DFT results

PBE0-D3(BJ)//ωB97X-D3(BJ) run on gas-phase electron-impact dissociative ionization AgI + e⁻ → Ag⁺ + I + 2e⁻ (remark: not checked against measurements; includes a large, rough spin-orbit shift) finished: thermochemical threshold energy at 0 K = 10.02 eV
LAK on r2SCAN geometries run on P6_3mc ZnO with a substitutional Mo_Zn concentration of 8.8×10²⁰ cm⁻³ (2.08% of Zn sites), periodic neutral impurities, r2SCAN lattice of the undoped host, spin-orbit coupling neglected (remark: not checked against measurements) finished: mean energy of the lowest minority-spin Mo d level in the conduction band (above the valence band edge) = 3.31 eV, bottom of the lowest minority-spin Mo d level in the conduction band (above the valence band edge) = 3.26 eV, top of the lowest minority-spin Mo d level in the conduction band (above the valence band edge) = 3.34 eV, filling of the lowest minority-spin Mo d level in the conduction band = 0.0 %, share on Mo of the lowest minority-spin Mo d level in the conduction band = 65 %
HSE06 ΔSCF on r2SCAN+rVV10 geometries run on hydroxylated α-Al2O3(0001), with 15.3 bridging OH per nm², surface O atom (bonded to 2 Al, and to Al of the adsorbate; accepting an H bond from O; level with the adsorbate-free surface's top heavy atom; one of 2 alike) beside the adsorbed product of the step O-H* + O-AlMe(OiPr)* → (O)2Al(OiPr)* + CH4 (earlier: AlMe2(OiPr) monomer binds at O-H and loses Me as CH4), coverage 0.73 per nm² (remark: its lab check passed, but had no case like this; the product may have lower forms) finished: core-level O 1s binding energy (from the vacuum level of the adsorbate-free surface, calibrated to one measured line) = 533.90 eV, core-level O 1s binding-energy shift (relative to the substrate's own line) = -0.25 eV
r2SCAN on r2SCAN+rVV10 geometries run on OH-terminated α-cristobalite SiO2(101) bearing 4.9 single Si–OH groups per square nanometer, C atom (in a molecule with no bond to the surface; bonded to 3 H and O) of intact adsorbed Hf(MeCp)2Me(OMe), adsorbate coverage of 0.61 per nm² finished: Bader charge of C (ground state) = 0.52 e, Bader charge of C (with the core hole, counting its charge) = -0.58 e, adsorbate's gain of Bader electrons with the core hole (which overstates the charge transfer) = 0.05